First-principles data

When ordered MoSe<sub>0.5</sub>S<sub>1.5</sub> [P3m1] is calculated with r2SCAN, the r2SCAN electronic dielectric constant is 12.11.
We ran r2SCAN on a dilute Te solute in TiTaC2 [P4/mmm] and found that its solution energy of Te on the C site is 5.58 eV, its C-site substitutional solution enthalpy of Te at solute saturation is 6.17 eV and its change in supercell volume on replacing one carbon atom with tellurium is 20.2 Å^3.
When Au<sub>3</sub>Ca<sub>2</sub>Sb [Pmm2] is calculated with r2SCAN, the ρ is 9.43 g/cm^3, the decomposition energy (negative if stable) is 50 meV/atom, the cohesive energy (E<sub>coh</sub>) is 3.62 eV atom⁻¹ and the DOS(E<sub>F</sub>) is 0.35 per eV per atom.
We ran r2SCAN on the (110) surface plane of spinel In<sub>2</sub>HgS<sub>4</sub> (remark: may be polar) and found that its γ<sub>surf</sub> is 0.49 J/m^2.
We ran r2SCAN on the (210) surface plane of TaGe [Pnma] and found that its WF is 4.41 eV.
When the (11-1) surface plane of Hg<sub>2</sub>OF<sub>2</sub> [C2/m] is calculated with r2SCAN (remark: a learned potential puts a cut that couldn't be used 0.08 J/m² lower), the E<sub>vac</sub> − E<sub>CBM</sub> (semilocal DFT) is 5.50 eV and the IE (semilocal DFT) is 6.38 eV.
When a neutral vacancy on the indium sublattice in BiIn<sub>7</sub>K<sub>2</sub> [P4mm] is calculated with r2SCAN+rVV10, the total magnetic moment change ΔM upon vacancy formation is 0.00 μ_B.
When ordered AlSb<sub>0.5</sub>P<sub>0.5</sub> [P-4m2] is calculated with r2SCAN, the ρ is 3.49 g/cm^3 and the decomposition energy (negative if stable) is 78 meV/atom.
When Sn<sub>2</sub>OCN<sub>2</sub> [Pccn] is calculated with HSE06, the calculated minimum direct band gap is 2.13 eV and the calculated SOC-corrected band gap is 1.74 eV.
We ran HSE06 on a neutral vacancy on the oxygen sublattice in CdSb<sub>2</sub>O<sub>6</sub> [P-31m] and found that its total magnetic moment change ΔM upon vacancy formation is 0.00 μ_B.
When the (111) surface plane of Li<sub>13</sub>P<sub>4</sub>N<sub>10</sub>Br<sub>3</sub> [Fm-3m] is calculated with r2SCAN, the γ<sub>surf</sub> is 0.77 J/m^2.
We ran r2SCAN on Sr3In2O6 [I4/mmm] and found that its E<sub>form</sub> is -2.43 eV atom⁻¹.
When an interstitial palladium atom in chalcopyrite ZnGeSb<sub>2</sub> [I-42d] is calculated with the study of a defect (r2SCAN, against HSE06's band edges), the defect formation enthalpy at mid-gap E<sub>F</sub> under the growth conditions most favourable to the defect is 1.40 eV and the formation energy of the interstitial with the Fermi level at midgap, referenced to the pure element is 0.43 eV.
When Cd<sub>2</sub>Mg<sub>2</sub>Te<sub>3</sub>Se [C2] is calculated with HSE06, the calculated minimum direct band gap is 2.32 eV and the calculated SOC-corrected band gap is 2.09 eV.
We ran r2SCAN on the (100) surface plane of In<sub>2</sub>Sr<sub>3</sub>P<sub>4</sub> [Pnnm] (remark: may be polar) and found that its γ<sub>surf</sub> is 0.76 J/m^2.
We ran r2SCAN on GaCo<sub>4</sub>Fe<sub>2</sub>Si [P4/mmm] and found that its bulk modulus K is 215 GPa.